Computed values

When (V_As + F) near the interface of cation-terminated In0.5Ga0.5As(001) with overlying Al2O3 (4.9 Å deep in In0.5Ga0.5As, from interface 1 at its cation-terminated top (001) face bordering Al2O3) is calculated with TASK (remark: one site in one model; shallow levels aren't counted; includes a wider rearrangement of the stack), the thermodynamically stable charge state for EF at the In0.5Ga0.5As valence band maximum is 2 e and the stable defect charge state at EF = EC of In0.5Ga0.5As is 0.00 e. We ran hybrid DFT (HSE06) on P_In defect close to the pseudomorphic In0.5Ga0.5As-on-InP(001) interface (1.0 angstroms inside the InP from interface 1, at a site with 2 As and 2 P bonds) (remark: one site in one model; shallow levels aren't counted) and found that its thermodynamically stable charge state for EF at the In0.5Ga0.5As valence band maximum is 2 e and its stable defect charge state at EF = EC of In0.5Ga0.5As is 1 e.